Relaxed structures from a DFT study of ZrN (Fm-3m); in biaxial tension in (110)

They can include metastable forms, forms that only their symmetry keeps from distorting, and reference structures, such as a clean host or a free molecule. Many lattices were held, and may come from another functional.

The crystal (ZrN), relaxed in r2SCAN with its biaxial tensile strain held at 0.8% and its other strains free:
{"group": "Immm", "cell": {"a": 3.224, "b": 3.269, "c": 4.623}, "sites": [["N", "2c", 0, 0, 0.5], ["Zr", "2a", 0, 0, 0]]}

The crystal (ZrN), relaxed in r2SCAN with its biaxial tensile strain held at 2% and its other strains free:
{"group": "Immm", "cell": {"a": 3.198, "b": 3.308, "c": 4.678}, "sites": [["N", "2c", 0, 0, 0.5], ["Zr", "2a", 0, 0, 0]]}

The crystal (ZrN), relaxed in r2SCAN with its biaxial tensile strain held at 4% and its other strains free:
{"group": "Immm", "cell": {"a": 3.161, "b": 3.373, "c": 4.769}, "sites": [["N", "2c", 0, 0, 0.5], ["Zr", "2a", 0, 0, 0]]}

The crystal (ZrN), relaxed in r2SCAN with its biaxial tensile strain held at 6% and its other strains free:
{"group": "Immm", "cell": {"a": 3.13, "b": 3.437, "c": 4.861}, "sites": [["N", "2c", 0, 0, 0.5], ["Zr", "2a", 0, 0, 0]]}

The crystal (ZrN), relaxed in r2SCAN with its biaxial tensile strain held at 8% and its other strains free:
{"group": "Immm", "cell": {"a": 3.103, "b": 3.502, "c": 4.953}, "sites": [["N", "2c", 0, 0, 0.5], ["Zr", "2a", 0, 0, 0]]}

The crystal (ZrN), relaxed in r2SCAN with its biaxial tensile strain held at 10% and its other strains free:
{"group": "Immm", "cell": {"a": 3.078, "b": 3.567, "c": 5.045}, "sites": [["N", "2c", 0, 0, 0.5], ["Zr", "2a", 0, 0, 0]]}

The crystal (ZrN), relaxed in r2SCAN with its biaxial tensile strain held at 12% and its other strains free:
{"group": "Immm", "cell": {"a": 3.053, "b": 3.632, "c": 5.136}, "sites": [["N", "2c", 0, 0, 0.5], ["Zr", "2a", 0, 0, 0]]}

The crystal (ZrN), relaxed in r2SCAN with its biaxial tensile strain held at 14% and its other strains free:
{"group": "Immm", "cell": {"a": 3.034, "b": 3.697, "c": 5.228}, "sites": [["N", "2c", 0, 0, 0.5], ["Zr", "2a", 0, 0, 0]]}

The crystal (ZrN), relaxed in r2SCAN with its biaxial tensile strain held at 16% and its other strains free:
{"group": "Immm", "cell": {"a": 3.013, "b": 3.762, "c": 5.32}, "sites": [["N", "2c", 0, 0, 0.5], ["Zr", "2a", 0, 0, 0]]}

The crystal (ZrN), relaxed in r2SCAN with its biaxial tensile strain held at 18% and its other strains free:
{"group": "Immm", "cell": {"a": 2.995, "b": 3.827, "c": 5.412}, "sites": [["N", "2c", 0, 0, 0.5], ["Zr", "2a", 0, 0, 0]]}

The crystal (ZrN), relaxed in r2SCAN with its biaxial tensile strain held at 20% and its other strains free:
{"group": "Immm", "cell": {"a": 2.976, "b": 3.891, "c": 5.503}, "sites": [["N", "2c", 0, 0, 0.5], ["Zr", "2a", 0, 0, 0]]}

The crystal (ZrN), relaxed in r2SCAN with its biaxial tensile strain held at 22% and its other strains free:
{"group": "Immm", "cell": {"a": 2.952, "b": 3.956, "c": 5.595}, "sites": [["N", "2c", 0, 0, 0.5], ["Zr", "2a", 0, 0, 0]]}

The crystal (ZrN), relaxed in r2SCAN with its biaxial tensile strain held at 24% and its other strains free:
{"group": "Immm", "cell": {"a": 2.937, "b": 4.021, "c": 5.687}, "sites": [["N", "2c", 0, 0, 0.5], ["Zr", "2a", 0, 0, 0]]}

The crystal (ZrN), relaxed in r2SCAN with its biaxial tensile strain held at 28% and its other strains free:
{"group": "Immm", "cell": {"a": 2.906, "b": 4.151, "c": 5.87}, "sites": [["N", "2c", 0, 0, 0.5], ["Zr", "2a", 0, 0, 0]]}

The crystal (ZrN), relaxed in r2SCAN with its biaxial tensile strain held at 30% and its other strains free:
{"group": "Immm", "cell": {"a": 2.877, "b": 4.216, "c": 5.962}, "sites": [["N", "2c", 0, 0, 0.5], ["Zr", "2a", 0, 0, 0]]}

The crystal (ZrN), relaxed in r2SCAN with its biaxial tensile strain held at 26% and its other strains free:
{"group": "Immm", "cell": {"a": 2.924, "b": 4.086, "c": 5.778}, "sites": [["N", "2c", 0, 0, 0.5], ["Zr", "2a", 0, 0, 0]]}

The crystal (ZrN), relaxed in PBEsol with its biaxial tensile strain held at 0.8% and its other strains free:
{"group": "Immm", "cell": {"a": 3.201, "b": 3.245, "c": 4.59}, "sites": [["N", "2c", 0, 0, 0.5], ["Zr", "2a", 0, 0, 0]]}

The crystal (ZrN), relaxed in PBEsol with its biaxial tensile strain held at 2% and its other strains free:
{"group": "Immm", "cell": {"a": 3.175, "b": 3.284, "c": 4.644}, "sites": [["N", "2c", 0, 0, 0.5], ["Zr", "2a", 0, 0, 0]]}

The crystal (ZrN), relaxed in PBEsol with its biaxial tensile strain held at 4% and its other strains free:
{"group": "Immm", "cell": {"a": 3.137, "b": 3.348, "c": 4.735}, "sites": [["N", "2c", 0, 0, 0.5], ["Zr", "2a", 0, 0, 0]]}

The crystal (ZrN), relaxed in PBEsol with its biaxial tensile strain held at 6% and its other strains free:
{"group": "Immm", "cell": {"a": 3.106, "b": 3.413, "c": 4.827}, "sites": [["N", "2c", 0, 0, 0.5], ["Zr", "2a", 0, 0, 0]]}

The crystal (ZrN), relaxed in PBEsol with its biaxial tensile strain held at 8% and its other strains free:
{"group": "Immm", "cell": {"a": 3.078, "b": 3.477, "c": 4.918}, "sites": [["N", "2c", 0, 0, 0.5], ["Zr", "2a", 0, 0, 0]]}

The crystal (ZrN), relaxed in PBEsol with its biaxial tensile strain held at 10% and its other strains free:
{"group": "Immm", "cell": {"a": 3.054, "b": 3.542, "c": 5.009}, "sites": [["N", "2c", 0, 0, 0.5], ["Zr", "2a", 0, 0, 0]]}

The crystal (ZrN), relaxed in PBEsol with its biaxial tensile strain held at 12% and its other strains free:
{"group": "Immm", "cell": {"a": 3.029, "b": 3.606, "c": 5.1}, "sites": [["N", "2c", 0, 0, 0.5], ["Zr", "2a", 0, 0, 0]]}

The crystal (ZrN), relaxed in PBEsol with its biaxial tensile strain held at 14% and its other strains free:
{"group": "Immm", "cell": {"a": 3.01, "b": 3.67, "c": 5.191}, "sites": [["N", "2c", 0, 0, 0.5], ["Zr", "2a", 0, 0, 0]]}

The crystal (ZrN), relaxed in PBEsol with its biaxial tensile strain held at 16% and its other strains free:
{"group": "Immm", "cell": {"a": 2.99, "b": 3.735, "c": 5.282}, "sites": [["N", "2c", 0, 0, 0.5], ["Zr", "2a", 0, 0, 0]]}

The crystal (ZrN), relaxed in PBEsol with its biaxial tensile strain held at 18% and its other strains free:
{"group": "Immm", "cell": {"a": 2.972, "b": 3.799, "c": 5.373}, "sites": [["N", "2c", 0, 0, 0.5], ["Zr", "2a", 0, 0, 0]]}

The crystal (ZrN), relaxed in PBEsol with its biaxial tensile strain held at 20% and its other strains free:
{"group": "Immm", "cell": {"a": 2.956, "b": 3.864, "c": 5.464}, "sites": [["N", "2c", 0, 0, 0.5], ["Zr", "2a", 0, 0, 0]]}

The crystal (ZrN), relaxed in PBEsol with its biaxial tensile strain held at 22% and its other strains free:
{"group": "Immm", "cell": {"a": 2.936, "b": 3.928, "c": 5.555}, "sites": [["N", "2c", 0, 0, 0.5], ["Zr", "2a", 0, 0, 0]]}

The crystal (ZrN), relaxed in PBEsol with its biaxial tensile strain held at 26% and its other strains free:
{"group": "Immm", "cell": {"a": 2.896, "b": 4.057, "c": 5.737}, "sites": [["N", "2c", 0, 0, 0.5], ["Zr", "2a", 0, 0, 0]]}

The crystal (ZrN), relaxed in PBEsol with its biaxial tensile strain held at 28% and its other strains free:
{"group": "Immm", "cell": {"a": 2.862, "b": 4.121, "c": 5.828}, "sites": [["N", "2c", 0, 0, 0.5], ["Zr", "2a", 0, 0, 0]]}

The crystal (ZrN), relaxed in PBEsol with its biaxial tensile strain held at 24% and its other strains free:
{"group": "Immm", "cell": {"a": 2.917, "b": 3.992, "c": 5.646}, "sites": [["N", "2c", 0, 0, 0.5], ["Zr", "2a", 0, 0, 0]]}

The crystal (ZrN), relaxed in RPBE with its biaxial tensile strain held at 0.8% and its other strains free:
{"group": "Immm", "cell": {"a": 3.248, "b": 3.292, "c": 4.656}, "sites": [["N", "2c", 0, 0, 0.5], ["Zr", "2a", 0, 0, 0]]}

The crystal (ZrN), relaxed in RPBE with its biaxial tensile strain held at 2% and its other strains free:
{"group": "Immm", "cell": {"a": 3.221, "b": 3.331, "c": 4.711}, "sites": [["N", "2c", 0, 0, 0.5], ["Zr", "2a", 0, 0, 0]]}

The crystal (ZrN), relaxed in RPBE with its biaxial tensile strain held at 4% and its other strains free:
{"group": "Immm", "cell": {"a": 3.185, "b": 3.397, "c": 4.804}, "sites": [["N", "2c", 0, 0, 0.5], ["Zr", "2a", 0, 0, 0]]}

The crystal (ZrN), relaxed in RPBE with its biaxial tensile strain held at 6% and its other strains free:
{"group": "Immm", "cell": {"a": 3.154, "b": 3.462, "c": 4.896}, "sites": [["N", "2c", 0, 0, 0.5], ["Zr", "2a", 0, 0, 0]]}

The crystal (ZrN), relaxed in RPBE with its biaxial tensile strain held at 8% and its other strains free:
{"group": "Immm", "cell": {"a": 3.127, "b": 3.527, "c": 4.988}, "sites": [["N", "2c", 0, 0, 0.5], ["Zr", "2a", 0, 0, 0]]}

The crystal (ZrN), relaxed in RPBE with its biaxial tensile strain held at 10% and its other strains free:
{"group": "Immm", "cell": {"a": 3.104, "b": 3.593, "c": 5.081}, "sites": [["N", "2c", 0, 0, 0.5], ["Zr", "2a", 0, 0, 0]]}

The crystal (ZrN), relaxed in RPBE with its biaxial tensile strain held at 12% and its other strains free:
{"group": "Immm", "cell": {"a": 3.081, "b": 3.658, "c": 5.173}, "sites": [["N", "2c", 0, 0, 0.5], ["Zr", "2a", 0, 0, 0]]}

The crystal (ZrN), relaxed in RPBE with its biaxial tensile strain held at 14% and its other strains free:
{"group": "Immm", "cell": {"a": 3.063, "b": 3.723, "c": 5.266}, "sites": [["N", "2c", 0, 0, 0.5], ["Zr", "2a", 0, 0, 0]]}

The crystal (ZrN), relaxed in RPBE with its biaxial tensile strain held at 16% and its other strains free:
{"group": "Immm", "cell": {"a": 3.044, "b": 3.789, "c": 5.358}, "sites": [["N", "2c", 0, 0, 0.5], ["Zr", "2a", 0, 0, 0]]}

The crystal (ZrN), relaxed in RPBE with its biaxial tensile strain held at 18% and its other strains free:
{"group": "Immm", "cell": {"a": 3.027, "b": 3.854, "c": 5.45}, "sites": [["N", "2c", 0, 0, 0.5], ["Zr", "2a", 0, 0, 0]]}

The crystal (ZrN), relaxed in RPBE with its biaxial tensile strain held at 20% and its other strains free:
{"group": "Immm", "cell": {"a": 3.011, "b": 3.919, "c": 5.543}, "sites": [["N", "2c", 0, 0, 0.5], ["Zr", "2a", 0, 0, 0]]}

The crystal (ZrN), relaxed in RPBE with its biaxial tensile strain held at 22% and its other strains free:
{"group": "Immm", "cell": {"a": 2.992, "b": 3.985, "c": 5.635}, "sites": [["N", "2c", 0, 0, 0.5], ["Zr", "2a", 0, 0, 0]]}

The crystal (ZrN), relaxed in RPBE with its biaxial tensile strain held at 26% and its other strains free:
{"group": "Immm", "cell": {"a": 2.96, "b": 4.115, "c": 5.82}, "sites": [["N", "2c", 0, 0, 0.5], ["Zr", "2a", 0, 0, 0]]}

The crystal (ZrN), relaxed in RPBE with its biaxial tensile strain held at 28% and its other strains free:
{"group": "Immm", "cell": {"a": 2.933, "b": 4.181, "c": 5.912}, "sites": [["N", "2c", 0, 0, 0.5], ["Zr", "2a", 0, 0, 0]]}

The crystal (ZrN), relaxed in RPBE with its biaxial tensile strain held at 30% and its other strains free:
{"group": "Immm", "cell": {"a": 2.9, "b": 4.246, "c": 6.005}, "sites": [["N", "2c", 0, 0, 0.5], ["Zr", "2a", 0, 0, 0]]}

The crystal (ZrN), relaxed in RPBE with its biaxial tensile strain held at 24% and its other strains free:
{"group": "Immm", "cell": {"a": 2.975, "b": 4.05, "c": 5.727}, "sites": [["N", "2c", 0, 0, 0.5], ["Zr", "2a", 0, 0, 0]]}
